MnPt7 (I4/mmm) by SOGGA11 => net magnetic moment 0.0 μB/atom
PbRuO3 (Pnma), at 4 GPa by GGA-PBEsol (remark: doubtful: the cell's symmetry or starting geometry may have kept it from a lower structure) => lattice constant a 5.505 Å, lattice constant b 7.665 Å, lattice constant c 5.606 Å, shortest distance from Pb to its first shell of neighbours 2.464 Å, longest distance from Pb to its first shell of neighbours 2.487 Å
CsMg3CdSb3 (Pmm2) by EV93 => mean electron effective mass 0.25 m_e
Y2CoNi3Si4 (P-4m2), +1% biaxial strain in the (100) plane by GGA-PBEsol => density of states within about 0.2 eV of the Fermi level 0.528 states/eV per atom, spin polarisation near the Fermi level 4.75 %, largest spin moment on one atom 0.414 μB, energy relative to the unstrained cell 2.614 meV/atom, mean in-plane stress, positive in tension 2.934 GPa
boron antimonide (P4_2/mnm), +3.6% shear strain between [110] and [001] by HSE => computed band gap 1.1 eV
Sn2ZrPbO6 (P4mm), at 7.5 GPa by DFT-LDA => hole mass (harmonic mean over directions) 0.704 m_e
Be2Si2P3As (Pm), P1 order with 50% unlike pairs by HSE => energy relative to the C2 order 82.28 meV/atom
LiNbCoAl (F-43m) by mBJ => computed band gap 0.4 eV
stannite Cu2HgSnSe4 by r²SCAN => reflectance at 589 nm 28.91 %, refractive index at 589 nm 2.814, extinction coefficient at 589 nm 1.135, refractive index at 193 nm 2.052, extinction coefficient at 193 nm 1.698
Ti2NbCo6Ni3 (R3m), +1% biaxial strain in the (11-20) plane by GGA-PBEsol => volume 11 Å³/atom
Lu3CuO6 (P-1), -1.5% uniaxial strain along [010] by GGA-PBEsol (remark: doubtful: the gap is so narrow that the bands may be inverted) => hole mass (harmonic mean over directions) 1.207 m_e
MoPtSe3Te (Cm) by r2SCAN+D3(BJ) => density 8.119 g/cm³, mean distance to the nearest neighbour 2.516 Å, lattice constant a 13.65 Å, lattice constant b 3.579 Å, lattice constant c 6.140 Å, β of the conventional cell 116.7 °
V4IrNi3 (R-3m), at 4.5 GPa by GGA-PBEsol => lattice constant a 4.083 Å, lattice constant c 19.99 Å, density 9.871 g/cm³, mean distance to the nearest neighbour 2.375 Å, shortest distance from Ir to its first shell of neighbours 2.596 Å, longest distance from Ir to its first shell of neighbours 2.716 Å
V2B (I4/mcm) by AM05 => density of states within about 0.2 eV of the Fermi level 0.615 states/eV per atom
V4Mo3Rh (P4/mmm) by GGA-PBEsol => density of states within about 0.2 eV of the Fermi level 0.922 states/eV per atom
Ti7In4 (R-3m), +1% uniaxial strain along [0001], other dimensions held by BEEF-vdW (remark: doubtful) => largest spin moment on one atom 0.627 μB